Q: What does LDA give for an Al2GaC(10-10) slab [P63/mmc] (13.2-Å-thick slab)?
A: The work function is 4.1 eV.

Task: estimate the HSE06 result for a V2RuBaO8(10-10) slab [P-3m1] (9.5-Å-thick slab) (remark: doubtful).
Answer: calculated band gap 0.9 eV

Task: estimate the HSE06 result for a neutral vacant N site (Va_{N}) (next to 1 Ga and 3 In) in Ga2In2N3As [R3m] (32-atom cell, μ_i = μ_i(pure element)) (remark: doubtful: it includes the strain energy of another functional's geometry).
Answer: formation energy 2.0 eV

Task: estimate the r2SCAN result for a PtTa(1 1 0) slab [P4/mmm] (9.9-Å-thick slab).
Answer: work function 4.6 eV

Q: What does PBEsol+D3(BJ) give for a CdNaAs(0 0 1) slab [Pnma] (8.0-Å-thick slab)?
A: The electron affinity is 3.0 eV.

Task: estimate the r2SCAN result for ZnInScSe3 [P21/m].
Answer: volume 26 Å³/atom

Task: estimate the r2SCAN result for ordered LaAl0.5Ga0.5 [Cmcm].
Answer: calculated band gap 0.0 eV

Q: What does r2SCAN give for Al substituting for Sn (next to 6 Ag and 6 Sn) in Au2Ag7Sn3 [Amm2] (1 in 9)?
A: The density of states within about 0.4 eV of the Fermi level is 0.288 states/eV per atom.

Task: estimate the HSE06 result for a neutral Cu-on-Ga antisite in Ta4CuGa [P4/mcc] (24-atom cell).
Answer: density of states within about 0.4 eV of the Fermi level 0.561 states/eV per atom

Task: estimate the r2SCAN result for LaPdSi [P63/mmc].
Answer: density of states within about 0.2 eV of the Fermi level 0.806 states/eV per atom

Task: estimate the SOGGA result for a TlCs2Cl5(1 0 0) slab [I4mm] (19.3-Å-thick slab) (remark: doubtful: it includes the strain energy of another functional's geometry).
Answer: surface energy 0.1 J/m2

Q: What does r2SCAN give for S substituting for Te (3-fold site) in BaScAuTe3 [Cmcm] (1 in 18)?
A: The lattice constant a is 4.377 Å, the lattice constant b is 14.85 Å, the lattice constant c is 11.24 Å, the mean distance from the doped site to its 3 nearest neighbours is 2.556 Å and the change in volume per atom is -1.065 %.

Q: What does r2SCAN give for a neutral vacant Cd site (Va_{Cd}) (site 2 of 4) in Cd7PbS8 [Amm2] (32-atom cell, μ_i = μ_i(pure element))?
A: The formation energy is 3.1 eV.

Q: What does DD-RSH-CAM+SOC give for a neutral Te-on-Zn antisite defect (Te_{Zn}) (site 4 of 5) in Zn5CdS4Te2 [P3m1] (36 atoms per supercell)?
A: The calculated widest gap near the Fermi level is 1.196 eV and the calculated gap between filled and empty levels is 1.196 eV.

Q: What does rev-vdW-DF2 give for the (100) surface of Pd4AuSn [C2/m] (12.5 Å film)?
A: The work function is 4.8 eV.

Q: What does r2SCAN+SOC give for the (111) surface of Ti3Ga [Pm-3m] (9.2 Å film)?
A: The density of states within about 0.2 eV of the Fermi level is 1.316 states/eV per atom.

Task: estimate the r2SCAN+D3(BJ) result for VHfO4 [P2/c].
Answer: largest spin moment on one atom 0.832 μB

Task: estimate the HISS+SOC result for the (100) surface of AgBiF4 [I41md] (11.5 Å film) (remark: doubtful: it includes the strain energy of another functional's geometry).
Answer: surface energy 0.2 J/m2

Q: What does MS-PBEl give for a neutral vacant Se site (Va_{Se}) (next to 2 Mo and 1 V) in VMo2WSe8 [Pmm2] (24-atom cell, μ_i = μ_i(pure element)) (remark: doubtful: it includes the strain energy of another functional's geometry)?
A: The formation energy is 2.5 eV.

Q: What does HSE06 give for a Ti2Ge(1 0 1) slab [I4/mcm] (7.8-Å-thick slab)?
A: The calculated band gap is 0.0 eV.

Q: What does SevenNet-l3i5 (machine-learned potential) give for Ca-site Li (Li_{Ca}) (6-fold site) in Ir3Ca5O12 [P-62m] (1 out of 10)?
A: The substitution energy is 3.4 eV.

Task: estimate the r2SCAN result for an alpha-USrO4(11-20) slab (5.8-Å-thick slab).
Answer: surface energy 1.0 J/m2

Q: What does r2SCAN give for the (001) surface of Bi5Se8 [F-43m] (17.9 Å film)?
A: The mean distance to the nearest neighbour is 2.760 Å, the distance between the film's outermost nuclei is 15.21 Å and the shortest distance between two atoms is 2.678 Å.

Q: What does PBEsol give for a neutral Mg vacancy (4-fold site) in CaMg2AsSb [P3m1] (45-atom cell, from the pure elements) (remark: doubtful)?
A: The formation energy is 2.3 eV.